{"formula": "Dy5P4S", "sg": "I4/m, #87", "xc": "r2SCAN", "remark": "4f moments left out", "net spin moment [Bohr magnetons per atom]": 0.0}
{"formula": "Heusler ScCu2In", "xc": "r2SCAN", "net spin moment [Bohr magnetons per atom]": 0.0}
{"formula": "Ru2GeP", "sg": "P21/m", "xc": "r2SCAN", "net spin moment [Bohr magnetons per atom]": 0.0}
{"formula": "Y7In3N2 (yttrium indium nitride)", "sg": "I4/mmm, #139", "xc": "r2SCAN", "net spin moment [Bohr magnetons per atom]": 0.0}
{"formula": "SrMnO3 (strontium manganese oxide)", "sg": "Pm-3m, #221", "xc": "r2SCAN", "net spin moment [Bohr magnetons per atom]": 0.0}
{"formula": "layered perovskite Ca3Ti2O7", "xc": "r²SCANh", "net spin moment [Bohr magnetons per atom]": 0.0}
{"formula": "Sr2ZnSi3 (strontium zinc silicide)", "sg": "Imm2, #44", "xc": "r2SCAN", "net spin moment [Bohr magnetons per atom]": 0.0}
{"formula": "Lu5Ni2Sb (lutetium nickel antimonide)", "sg": "I4/mcm, #140", "xc": "r2SCAN", "net spin moment [Bohr magnetons per atom]": 0.0}
{"formula": "Al2Se3 (aluminum selenide)", "sg": "Cc, #9", "xc": "r²SCAN+rVV10", "net spin moment [Bohr magnetons per atom]": 0.0}
{"formula": "Bi2SeS2", "sg": "Pnma, #62", "xc": "HSE06+D3", "net spin moment [Bohr magnetons per atom]": 0.0}
{"formula": "SmFe2Ge2", "sg": "I4/mmm", "xc": "r2SCAN", "remark": "4f moments left out", "net spin moment [Bohr magnetons per atom]": 1.1}
{"formula": "Zr5Al3", "sg": "I4/mcm", "xc": "r2SCAN", "remark": "the magnetic order is undecided", "net spin moment [Bohr magnetons per atom]": 0.3}